Computed values

Within HSE, tetragonal VWCo2Sb2 (P-4m2) is found to have an average volume per atom of 16.7 Å³ per atom. monoclinic ordered Ga0.5Al0.5Sb (P2_1/m) was studied in LDA, where its average volume per atom equals 28.4 Å³ per atom.